Calculated properties

S4Sc3 (P-1); r2SCAN+D3(BJ)-ATM; average DOS within approximately ±0.4 eV of the Fermi level 0.295 states/eV per atom
Ag2Ba4Ga (R-3m), neutral Va_Ba (5-fold site), supercell of 28 atoms; PBEsol; average DOS within approximately ±0.4 eV of the Fermi level 0.846 states/eV per atom
PdTe5 (P2/m), In_Pd, 1/4 substitution; r²SCAN; average DOS within approximately ±0.4 eV of the Fermi level 0.425 states/eV per atom
Ag3Cu2La2 (C2/m), In_Ag (11-fold site), 1/12 substitution; PBEsol; average DOS within approximately ±0.4 eV of the Fermi level 0.599 states/eV per atom